[r2SCAN-D4/SMD//B3LYP-D4] Si-O bond breaking by HF(aq) together with H3O⁺(aq) in a cluster model of HSQ (SiH(OH)2-OSiH3), 3 further explicit waters, etchant at 1 mol/L, its parts already together, associative path (remark: this method missed its lab check; the change with temperature is unreliable): log10 k (Eyring, per bond, k in s⁻¹, 80 °C, 1 M preassociated etchant) = 3.0
[PBE0-D3(BJ)/SMD//B3LYP-D4] Si–N hydrolysis (cluster: Si(CH3)(OH)2-NHSiH3, model for: SiCN, reagent and solvent: water), 3 further explicit waters, in pure water, associative path (remark: this method missed its lab check; the change with temperature is unreliable; ωB97M-V's Si-N barriers are far below those from measured etch rates): log10 of the Eyring rate constant per bond (s⁻¹) in pure water at 80 °C = -2.7, log10 of the Eyring rate constant per bond (s⁻¹) in pure water at 160 °C = -1.6
[ωB97M-V/C-PCM//B3LYP-D4] Si nitride Si-N bond cleavage by OH⁻ (Si(NHSiH3)(NH2)2-NHSiH3 cluster, aqueous phase), 3 further explicit waters, etchant at 1 mol/L, associative path (remark: this method missed its lab check; the change with temperature is unreliable; ωB97M-V's Si-N barriers are far below those from measured etch rates): log10 of the pseudo-first-order Eyring rate constant per bond in s⁻¹ at 80 °C and 1 mol/L etchant = 1.2
[ωB97M-V/C-PCM//B3LYP-D4] breaking of the Si-O bond in a cluster model of SiO2, Si(OSiH3)2(OH)-OSiH3, on reaction with HF2⁻ in the aqueous phase, 3 further explicit waters, etchant at 1 mol/L, associative path (remark: this method missed its lab check; the change with temperature is unreliable): log10 of the pseudo-first-order Eyring rate constant per bond in s⁻¹ at 80 °C and 1 mol/L etchant = 4.0
[LC-ωPBE-D3(BJ)/SMD//B3LYP-D4] oxidative attack of HO2⁻ on the Si–Si bond of the SiH2(SiH3)–SiH3 cluster model of Si in water, 3 further explicit waters, etchant at 1 mol/L, multistep oxidation (remark: this method missed its lab check; the change with temperature is unreliable): log10 of the pseudo-first-order Eyring rate constant per bond in s⁻¹ at 80 °C and 1 mol/L etchant = 0.8
[PBE0-D3(BJ)/SMD//B3LYP-D4] the aqueous cleavage of the Si-O bond of Si(OH)3-OH by water, 3 further explicit waters, in pure water, associative path (remark: this method missed its lab check; the change with temperature is unreliable): log10 of the Eyring rate constant per bond (s⁻¹) in pure water at 80 °C = -1.7, log10 of the Eyring rate constant per bond (s⁻¹) in pure water at 160 °C = -0.8
[r2SCAN-D4/SMD//B3LYP-D4] Si-C bond breaking by HF2⁻ in the water-solvated Si(OH)F2-CH3 cluster model of a low-permittivity organosilicate, 3 further explicit waters, etchant at 1 mol/L, associative path (remark: this method missed its lab check; the change with temperature is unreliable; B3LYP-D4 and ωB97M-V disagree, so the saddle may be misplaced): log10 of the pseudo-first-order Eyring rate constant per bond in s⁻¹ at 80 °C and 1 mol/L etchant = -4.7
[DLPNO-CCSD(T)/CBS//B3LYP-D4 plus ωB97M-V/SMD solvation] the aqueous cleavage of the Si-O bond of SiH2(OSiH3)-OSiH3 (a cluster model of hydrogen silsesquioxane) by OH⁻, 3 further explicit waters, etchant at 1 mol/L, associative path (remark: this method missed its lab check; the change with temperature is unreliable): log10 of the pseudo-first-order Eyring rate constant per bond in s⁻¹ at 80 °C and 1 mol/L etchant = 4.2